Calculated properties

When the reaction Rh(CH2CHCHCH2)(Cp)* → Rh(CH2CHCCH2)(Cp)* + H* on Rh(111) precovered with 5.7 NH per nm² (supercell area of 1.57 nm²) is calculated with harmonic transition-state theory on RPBE//rev-vdW-DF2 (remark: may be too fast, as any rise to the separated fragments isn't counted), the log10 of the reactive sticking coefficient at 300 °C, neglecting site blocking by the layer is -31.6.

When the reaction Ru(dmbd)(CO)3* → Ru(CO)3* + dmbd* on Ru(10-15) precovered with 1.2 dmbd per nm² (1.69 nm² cell, dmbd: 2,3-dimethylbutadiene) is calculated with harmonic transition-state theory on r²SCAN+rVV10//rev-vdW-DF2 (remark: the same calculation in rev-vdW-DF2 missed its lab check on clean surfaces' barriers; may be too fast, as any rise to the separated fragments isn't counted), the log10 of the reactive sticking coefficient at 300 °C, neglecting site blocking by the layer is 0.0.